{"compound": "tetragonal HfRhPtZn", "space_group": "I-4m2", "method": "DFT-r2SCAN", "mean density of states in a window of roughly ±0.4 eV centred on EF [states/eV per atom]": 0.280}
{"compound": "rhombohedral NaScBi2O6", "space_group": "R3", "system": "Sb(Bi) (site 1 of 2), 1 in every 8 substituted", "method": "optB88-vdW", "remark": "doubtful: it includes the strain energy of another functional's geometry", "substitutional energy [eV]": -2.12}